Computed values

r²SCAN+D3(BJ) run on trigonal TaMoS₃Te [P3m1] finished: length of lattice vector a = 3.320 Å, c lattice constant = 12.79 Å, mass per unit volume = 6.810 g/cc, average nearest-neighbor distance = 2.493 Å, shortest center-to-vertex distance in the S coordination polyhedron = 2.431 Å, longest S bond length in the first coordination shell = 2.439 Å
LDA run on Al2TeSe4 [I4/m], -1% uniaxial strain along [110] finished: strain energy per atom = 0.333 meV atom⁻¹, uniaxial stress (tension positive) = -0.440 GPa
LDA run on trigonal SrCd₂F₆ [P3̄1m] finished: static relative permittivity = 8.8
GFN1-xTB (tight binding) run on tetragonal Pb₃SnSeTe₃ [P4/mmm] finished: elastic stiffness c44 = 16.97 GPa, Hill-averaged Poisson ratio = 0.279, polycrystalline longitudinal elastic wave velocity vl = 4.312 km s⁻¹, polycrystalline transverse sound velocity = 2.387 km s⁻¹, Debye temperature from elastic constants = 261.0 K
PET-OMAD-S (machine-learned potential) run on tetragonal SrPt₂ZnIn [I4̄m2] finished: E_f = -0.63 eV atom⁻¹
vdW-DF-cx run on YZrB4 [Immm] finished: mean density of states in a window of roughly ±0.2 eV centred on EF = 0.219 states/eV per atom
PBEsol run on rhombohedral Rb₂KAu₃Bi₂ [R3̄m], pressurized to 1 GPa finished: volume change = -4.489 %
BLYP run on SrYNO [P4/mmm] finished: computed band-gap energy = 0.79 eV
optB88-vdW run on tetragonal V₂Ag₃Zn [P4/mmm] (remark: not the ground state; doubtful) finished: mean density of states in a window of roughly ±0.2 eV centred on EF = 1.122 states/eV per atom
r2SCAN run on stannite copper cadmium tin selenide, ε = +4.5% along [001], all other strain components zero finished: min. optical phonon freq. at Γ (imag. as negative) = 53.01 cm⁻¹
PET-OMat-S (machine-learned potential) run on monoclinic Al₆C₃Te₂S [C2] finished: G_Hill = 52.12 GPa, Hill-averaged Young's modulus = 131.2 GPa, ω_max(Γ) of the simulation cell = 639.0 cm⁻¹, mixing enthalpy with respect to P4̄m2 Al₂CS and P4̄m2 Al₂CTe = 29.75 meV atom⁻¹, Hill-averaged Poisson ratio = 0.259, polycrystalline longitudinal elastic wave velocity vl = 6.523 km s⁻¹
HSE06 run on CsKNa2Te2 [P4mm], +1.2% biaxial strain in the (110) plane finished: computed direct band gap = 2.656 eV, strain energy per atom = 1.023 meV atom⁻¹, mean in-plane stress (negative in compression) = 0.347 GPa